Ba3SrIr8Cu2Sb6 [Fmm2, orthorhombic] / PET-OMat-S (machine-learned potential) / transverse speed of sound in a polycrystal: 1.843 km/s / elastic Debye temperature: 219.6 K
V8Au2AlSiB4 [Imm2, orthorhombic] / MACE-MPA-0 (machine-learned potential) / transverse speed of sound in a polycrystal: 2.598 km/s / elastic Debye temperature: 371.6 K
Ni2PtAgCu4 [Pmm2, orthorhombic] / EAM (force field) / transverse speed of sound in a polycrystal: 1.794 km/s / elastic Debye temperature: 258.6 K
Ba3RaTe4 [Pm-3m, cubic] / PET-MAD-S 1.6 (machine-learned potential) / transverse speed of sound in a polycrystal: 1.746 km/s / elastic Debye temperature: 162.8 K